Computed values

a random bcc Mo0.75Nb0.25 alloy was studied in DFT-r2SCAN, where its mean q_Bader(Mo) equals -0.18 e and its mean q_Bader(Nb) equals 0.54 e.